Simulation summary

MnRu$_{3}$ (space group P6$_{3}$/mmc, no. 194) by DFT-r2SCAN -> interband ε2 (0.5 eV) 72, interband ε2 (0.75 eV) 55, interband ε2 (1 eV) 52, interband ε2 (1.25 eV) 49, interband ε2 (1.5 eV) 52, interband ε2 (2 eV) 50
TmTcF$_{7}$ (space group P2$_{1}$, no. 4) by DFT-r2SCAN -> Curie Weiss temperature without 4f moments -10 K
Ag$_{3}$TaSe$_{4}$ (space group P-43m, no. 215) by r2SCAN+rVV10 -> field gradient Vzz (Ag) -4.31 ×10²¹ V/m², field gradient's asymmetry (Ag) 0.00, field gradient Vzz (Ta) 0.00 ×10²¹ V/m², field gradient Vzz (Se) -4.55 ×10²¹ V/m², field gradient's asymmetry (Se) 0.00
TaVCo$_{2}$Ge$_{2}$ (space group Pm, no. 6) by r2SCAN shifted to the HSE06 gap -> refractive index at long wavelengths 4.34, electronic permittivity 18.9, refractive index at 589 nm 5.88, birefringence at long wavelengths 0.023, birefringence at 589 nm 0.216, onset of direct absorption at 1 per μm 2.04 eV
SrCrF$_{4}$ (space group I4/mcm, no. 140) by r2SCAN+U shifted to the HSE06 gap -> onset of direct absorption at 1 per μm 5.52 eV, calculated onset above band gap 1.18 eV, onset of direct absorption at 10 per μm 9.19 eV, direct absorption at 589 nm 0.00 per μm, efficiency of an ideal solar cell 0.5 μm thick by direct absorption 0.0 %
Y2PtGa (space group P21/m) by DFT-r2SCAN -> volume 22.9 Å³ per atom
ScF3 (space group P6/mmm) by DFT-r2SCAN -> field gradient Vzz (Sc) 0.70 ×10²¹ V/m², field gradient's asymmetry (Sc) 0.98, quadrupole coupling size (Sc) 3.74 MHz, highest NQR line (Sc) 0.719 MHz
KNa2NbBr8 (space group P-1) by r2SCAN+rVV10 -> energy above hull 80 meV/atom, cohesive energy 3.18 eV/atom, density 3.79 g/cm³
C$_{12}$H$_{22}$N$_{10}$O$_{8}$ (space group P-1, no. 2) by r2SCAN+rVV10 -> elastic constant (C45) 1.5 GPa, elastic constant (C46) -1.4 GPa, elastic constant (C56) -0.4 GPa
RbRu$_{2}$(P$_{2}$O$_{7}$)$_{2}$ (space group P-1, no. 2) by DFT-r2SCAN -> electron density of states mass 11 m_e, effective density of conduction states at 300 K 9.6e+20 per cm³, distance to the next conduction band of its spin 0.09 eV, hole mass 3.4 m_e, hole density of states mass 6.1 m_e, effective density of valence states at 300 K 3.8e+20 per cm³
K2Mg2Nb4O13 (space group C2/m) by DFT-r2SCAN -> field gradient Vzz (K) 2.06 ×10²¹ V/m², field gradient's asymmetry (K) 0.81, quadrupole coupling size (K) 3.01 MHz, highest NQR line (K) 1.66 MHz, field gradient Vzz (Mg) -1.10 ×10²¹ V/m², field gradient's asymmetry (Mg) 0.71
Sr$_{2}$FeAl$_{3}$O$_{8}$ (space group P2$_{1}$, no. 4) by r2SCAN+U -> nearest neighbours (Al–O) 1.75 Å, nearest neighbours (Fe–O) 1.86 Å, nearest neighbours (Sr–O) 2.51 Å
Sc$_{6}$P$_{3}$SeS$_{2}$ (space group C2/m, no. 12) by DFT-r2SCAN -> permittivity at 633 nm (ε1) 4.9, permittivity at 633 nm (ε2) 4.2
PdSn4S3 (space group Pm) by r2SCAN+rVV10 -> plasma frequency 3.34 eV, rms Fermi velocity 7.98 ×10⁵ m/s, resistivity times mean free path 36.8 ×10⁻¹⁶ Ω m², lowest plasma frequency 0.90 eV, highest plasma frequency 4.16 eV, resistivity times mean free path along best axis 24.4 ×10⁻¹⁶ Ω m²
Ba2HgBiP (space group P21/m) by r2SCAN+rVV10 -> nearest neighbours (Hg–P) 2.47 Å, nearest neighbours (Hg–Bi) 2.92 Å, nearest neighbours (Ba–P) 3.04 Å
Fe3Ni (space group P2/m) by DFT-r2SCAN (remark: metallic, and in good metals electrons carry most of the heat) -> bulk over shear modulus 2.29, longitudinal sound speed 6.03 km/s, transverse sound speed 3.17 km/s, mean sound speed 3.54 km/s, Debye temperature 467 K, minimum lattice thermal conductivity 1.4 W/(m K)
C26H10N4S4 (space group P-1) by r2SCAN+rVV10 -> mean Bader charge (C) 0.10 e, mean Bader charge (H) 0.11 e, mean Bader charge (N) -1.25 e, mean Bader charge (S) 0.29 e
MgRh$_{3}$B (space group Pm-3m, no. 221) by DFT-r2SCAN -> unscreened plasma energy of free electrons 4.52 eV, lowest plasmon 12.13 eV, sunlight absorbed by an opaque piece 41 %, daylight through a 10 nm film 15 %, mean interband ε2 from 800 to 2500 nm 25
Sc$_{2}$Pd$_{3}$Al$_{9}$ (space group C2/c, no. 15) by DFT-r2SCAN -> plasma frequency 1.69 eV, rms Fermi velocity 2.36 ×10⁵ m/s, resistivity times mean free path 44.4 ×10⁻¹⁶ Ω m², lowest plasma frequency 1.56 eV, highest plasma frequency 1.86 eV, resistivity times mean free path along best axis 37.1 ×10⁻¹⁶ Ω m²
La$_{6}$Mg$_{2}$CO (space group Fm-3m, no. 225) by DFT-r2SCAN -> mean Bader basin volume (La) 29.9 Å³, mean Bader basin volume (Mg) 36.3 Å³, mean Bader basin volume (C) 18.1 Å³, mean Bader basin volume (O) 14.0 Å³
Ba4InPu3O12 (space group P-1) by r2SCAN+U -> calculated band gap 1.22 eV
Na$_{4}$ScPu$_{3}$Se$_{8}$ (space group R-3m, no. 166) by r2SCAN+rVV10 -> site moments (Sc) 0.04 μB, site moments (Pu) 4.81 μB
Mg2Rh3Ir3B4 (space group Pm) by DFT-r2SCAN -> nearest neighbours (Ir–B) 2.14 Å, nearest neighbours (Rh–B) 2.15 Å, nearest neighbours (Mg–Ir) 2.80 Å, nearest neighbours (Mg–Rh) 2.81 Å
CuInHfTe$_{2}$S (space group Cmcm, no. 63) by DFT-r2SCAN -> energy above hull 118 meV/atom, cohesive energy 4.10 eV/atom, density 7.13 g/cm³, formation energy with spin-orbit coupling -0.734 eV/atom